Computed values

- Ge4SSe3 in P-1: DFT (LDA) (remark: doubtful: the k-points may have missed a band edge, or a crossing of bands) directional harmonic mean hole mass ⟨1/mh*⟩⁻¹ 2.245 m₀